Calculated properties

formula & system & functional & remark & shortest bond from adsorbate C to surface Ru [Å] & C-F bond length within the adsorbate [Å] \\
\hline
CF adsorbed on Ru(0001) with an C precoverage of 3.9 nm⁻² & 1.02 nm² cell & rev-vdW-DF2 & the search may have missed a lower arrangement of the layer & 2.02 & 1.32 \\